Simulation summary

Q: What does PBE+D3(BJ) give for a δ-AuSn(10-10) slab (3.8 Å slab)?
A: The work function is 4.31 eV.

Q: What does DFT-PBEsol give for a neutral Sn antisite on the Te site (next to 3 Pb and 3 Sn) in PbCdSnTe3 [No. 156] (calculated in a cell of 24 atoms)?
A: The density of states within about 0.4 eV of the Fermi level is 0.331 states/eV per atom.

Q: What does DFT (LDA) give for ZrMoN2 [P-6] (remark: doubtful)?
A: The density of states within about 0.4 eV of the Fermi level is 0.289 states/eV per atom.

Task: estimate the DFT-PBE result for Zr3Te2S [No. 155].
Answer: lattice constant a 6.402 Å and lattice constant c 11.28 Å

Task: estimate the DFT-PBE result for ScInGa2O6 [No. 146].
Answer: elastic Debye temperature 511.7 K

Task: estimate the optB88-vdW result for ordered W0.25Mo0.75N [No. 156].
Answer: density of states within about 0.4 eV of the Fermi level 0.382 states/eV per atom

Task: estimate the r2SCAN+SOC result for a nanosheet of SnPtSe4 [No. 12] (2 ML).
Answer: ionization energy 5.64 eV

Task: estimate the DFT-PBEsol result for a Bi-on-Ge substitution (next to 3 S) in Ge3SSeTe [No. 156] (1 out of 12).
Answer: lattice constant a 3.997 Å, lattice constant c 10.02 Å, mean distance from the doped site to its 3 nearest neighbours 2.770 Å and change in volume per atom 2.551 %

Task: estimate the DFT-PBE result for an Au-on-Zn substitution in BeZnSe2 [No. 122] (1 out of 8).
Answer: substitution energy 2.18 eV

Q: What does DFT-PBE give for a Ni2Cu(11-20) slab [No. 164] (5.0 Å slab) (remark: doubtful)?
A: The density of states within about 0.2 eV of the Fermi level is 1.696 states/eV per atom.

Q: What does PBE+D3(BJ) give for Ge2SiC [No. 156]?
A: The density of states within about 0.2 eV of the Fermi level is 0.151 states/eV per atom and the mean Fermi velocity is 4.000 10⁵ m/s.

Task: estimate the DFT-PBE result for an ordered Cs0.5Rb0.5I(11-20) slab [No. 166] (8.1 Å slab).
Answer: computed smallest direct gap 3.187 eV